Compound, Case, Theory, Remark, Lower limit of log10 of the uptake rate on Ru(0001) over that on hydroxylated Si3N4 (150 °C), Lower limit of log10 of the uptake rate on Ru(0001) over that on hydroxylated Si3N4 (250 °C), Lower limit of log10 of the uptake rate on Ru(0001) over that on hydroxylated Si3N4 (350 °C), Upper limit of log10 of the uptake rate on Ru(0001) over that on hydroxylated Si3N4 (150 °C), Upper limit of log10 of the uptake rate on Ru(0001) over that on hydroxylated Si3N4 (250 °C), Upper limit of log10 of the uptake rate on Ru(0001) over that on hydroxylated Si3N4 (350 °C)
bare Ru(0001) versus β-Si3N4(0001) with 6.0 OH and 6.0 NH per nm², "initial uptake of (1-ethyl-1,4-cyclohexadiene)(ethylbenzene)ruthenium with no inhibitor, precursor at 10 Pa", transition-state theory on rev-vdW-DF2//r²SCAN+rVV10 (no better than guessing on published processes), "this method missed its lab check on sticking probabilities; first steps on ideal surfaces, not a film's selectivity; the limits are for a further step that takes 1 s or no time; the slab has a lower form; this approach missed its lab check on selectivity; uptake on Ru(0001) may be too high; uptake on hydroxylated Si3N4 may be too low", 10.8, 9.9, 9.3, 19.5, 19.6, 19.7